First-principles data

With r²SCAN+rVV10, we obtain for La2MgBi5 intermetallic [Cmmm] a theoretical density of 9.30 g cm⁻³. Calculations on Ba3FeGe5O14 [C2] with r²SCAN+U yield a theoretical density of 5.21 g cm⁻³. Calculations on C14H12Ag2N8S2 [Aea2] with r²SCAN+rVV10 yield a theoretical density of 2.22 g cm⁻³. With DFT-r2SCAN, we obtain for La2Pt4CuAl3 intermetallic [P-4m2] (remark: elastically unstable) a theoretical density of 10.4 g cm⁻³. With DFT-r2SCAN, we obtain for β-Na2PO3F a theoretical density of 2.72 g cm⁻³. With DFT-r2SCAN, we obtain for Ce3Tl [Pm-3m] a theoretical density of 8.79 g cm⁻³. Calculations on SbSeF [P3m1] with r²SCAN+rVV10 yield a theoretical density of 5.75 g cm⁻³. With DFT-r2SCAN, we obtain for Sr2MgAu3In4 intermetallic [P-4m2] a theoretical density of 8.24 g cm⁻³. With DFT-r2SCAN, we obtain for barium ruthenium vanadium oxide (BaRuVO6) [P312] a theoretical density of 4.94 g cm⁻³. Calculations on barium platinum gold antimonide (BaPtAuSb2) [P2_1/m] with r²SCAN+rVV10 yield a theoretical density of 10.3 g cm⁻³. Calculations on strontium lanthanum osmium iodide (SrLa6OsI12) [R-3] with r²SCAN+rVV10 yield a theoretical density of 5.18 g cm⁻³. With r²SCAN+rVV10, we obtain for CuAsO3 [Pmma] a theoretical density of 5.05 g cm⁻³. With r²SCAN+rVV10, we obtain for cesium silver gold chloride (Cs2AgAuCl6) [Fm-3m] a theoretical density of 4.88 g cm⁻³. With DFT-r2SCAN, we obtain for Ag2Au2Zn5 intermetallic [C2/m] a theoretical density of 10.9 g cm⁻³. Calculations on InMoO4F [C2/m] with DFT-r2SCAN yield a theoretical density of 4.09 g cm⁻³. Calculations on CoGa3 intermetallic [Pnma] with DFT-r2SCAN (remark: elastically unstable) yield a theoretical density of 7.77 g cm⁻³. Calculations on ScGa5Al intermetallic [P4/mmm] with DFT-r2SCAN yield a theoretical density of 5.49 g cm⁻³. With r²SCAN+U, we obtain for SrCaTiNbO6 [F-43m] a theoretical density of 4.90 g cm⁻³. Calculations on Bi2MgO4 [P42/mbc] with DFT-r2SCAN yield a theoretical density of 7.43 g cm⁻³. As measured, SiO2 (amorphous, fused quartz) has a density of 2200 kg/m³ (298 K). Calculations on keatite (silica) [P4_32_12] with DFT-r2SCAN yield a theoretical density of 2.44 g cm⁻³. Calculations on UFeAl [Amm2] with DFT-r2SCAN yield a theoretical density of 10.2 g cm⁻³. Calculations on SrLaCuTe2S [Cmcm] with r²SCAN+rVV10 yield a theoretical density of 5.72 g cm⁻³. Calculations on Sn2Se2S [Cmc2_1] with r²SCAN+rVV10 (remark: elastically unstable) yield a theoretical density of 5.71 g cm⁻³. With DFT-r2SCAN, we obtain for Mg10Zn3In3 intermetallic [P-62m] a theoretical density of 3.81 g cm⁻³.